DFT results

We ran r2SCAN+D3(BJ)-ATM on La₂SeSO₆Cl₂ in Pm and found that its highest zone-centre vibration of the computed cell is 1005 cm⁻¹ and its energy of mixing from LaSeO3Cl and LaSO3Cl in the P21/m structure is 0.803 meV/atom. When Nb3W in Pm-3n is calculated with r²SCAN, the lattice constant a is 5.218 Å, the density is 10.81 g/cm³, the mean distance to the nearest neighbour is 2.686 Å and the mean distance from Nb to its 14 nearest neighbours is 3.032 Å. When Ga₂AlAsSb₂ in I4̄m2 (uniaxial [110] strain of -3%) is calculated with HSE06, the density of states within about 0.2 eV of the Fermi level is 0.343 states/eV per atom. We ran PET-MAD-S 1.6+D3(BJ) (machine-learned potential) on K2PbZnF6 in Fm-3m and found that its lowest optical phonon at the zone centre (negative if imaginary) is -104.3 cm⁻¹. We ran r2SCAN+D3(BJ) on TaNbAs₂O₁₀ in Amm2 and found that its formation energy is -2.02 eV per atom. We ran r²SCAN on CaLa2TiO6 in R3 (remark: doubtful) and found that its computed smallest direct gap is 3.776 eV. When Mg₂Hg₄TeSe₅ in Cm is calculated with HSE06, the highest zone-centre vibration of the computed cell is 283.3 cm⁻¹ and the energy of mixing from MgHg2Te3 and MgHg2Se3 in the Imm2 structure is 14.04 meV/atom. When TaRu₂RhAl₂ in P4mm is calculated with r²SCAN, the formation energy is -0.78 eV per atom. We ran HSE06 on Be₄TeO₃ in P4̄3m and found that its computed band gap is 0.64 eV. When CdHgZn₂S₄ in P4̄2m is calculated with Hartree-Fock+SOC (remark: without LO-TO splitting), the highest zone-center phonon is 313 cm⁻¹. We ran r²SCAN on CoSi in Immm (+1.12% shear strain between [010] and [001]) and found that its mean distance to the nearest neighbour is 2.295 Å, its shortest distance from Si to its first shell of neighbours is 2.295 Å and its longest distance from Si to its first shell of neighbours is 2.467 Å. We ran r²SCAN on VWCN in R3̄m and found that its formation energy is -0.38 eV per atom.